Calculated properties

S-decorated bcc Mo Σ11(332)[1-10] symmetric tilt GB, at interstitial sites, 4.3 atoms nm⁻² of solute | PBEsol + Landauer transport (remark: the same calculation in r2SCAN missed its lab check on pure metals' clean boundaries; may not be converged) | specific resistance added to the clean boundary's: -0.033 fΩ m² | specific resistance: 0.852 fΩ m² | mean electron reflection probability: 51.5 % | Landauer conductance per area: 0.6043 ×10¹⁵ S/m²